[HSE06-D3(BJ)//r2SCAN+rVV10] H-covered Ge(111), reaction SiCl2(g) + H* → SiHCl2* (insertion in a surface bond) at a surface Ge atom, lateral cell area of 1.25 nm² (remark: not checked against measurements): barrier height referenced to the adsorbed state = 0.51 eV, transition-state energy relative to the separated reactants = -0.16 eV, reverse barrier height Eb,rev = 2.09 eV